Calculated properties

compound	space group	case	functional	remark	electron band mass [m_e]
CO$_2$	Pbcn, No. 60	P = 3 GPa	PBEsol+D3(BJ)	-	0.77
orthorhombic AgCNS	Pnnm	+2% uniaxial strain along [001], other dimensions held	GGA-PBEsol	-	0.62
Rb$_5$AgAs$_2$	R$\bar{3}$m, No. 166	-	HSE	-	0.19
karrooite (MgTi$_2$O$_5$)	-	(010) biaxial strain, ε = -0.8%	r²SCAN	doubtful	1.99
LiNbIrTl	F$\bar{4}$3m, No. 216	-	GGA-PBEsol	-	0.36
InAl3BN5	R3m	-	TASK	-	0.41
PbTaNO$_2$	P4/mmm, No. 123	in the unit cell of BaTaNO$_2$	SCAN	doubtful	0.51
In$_2$Ga$_2$S$_5$Se	C2, No. 5	-	r²SCAN	-	0.08
Sr$_3$V$_2$O$_8$	R$\bar{3}$m, No. 166	(0001) biaxial strain, ε = -1.5%	GGA-PBEsol	-	2.00
KSeO4	P-1	+2.25% uniaxial strain along [100]	r²SCAN	doubtful: it relaxed to a cell whose proportions differ from the given one's by over 8%	1.67
Ge$_4$SeTe$_3$	Pm, No. 6	-	r²SCAN	doubtful	0.17
SrMgSn$_2$O$_6$	R3, No. 146	in the unit cell of MgCdSn$_2$O$_6$	vdW-DF-cx	-	0.32
BeP$_2$	P2$_1$/c, No. 14	(010) biaxial strain, ε = -0.5%	GGA-PBEsol	doubtful	0.44
Mg2CdZnS4	P3m1	-1.2% biaxial strain in the (0001) plane	TASK	-	0.32
InAl4NSb4	I-4	at 1 GPa	TASK	-	0.13
Cd$_5$Zn$_2$Se$_2$Te$_5$	R3m, No. 160	-	GGA-PBEsol	doubtful: the gap is so narrow that the bands may be inverted	0.05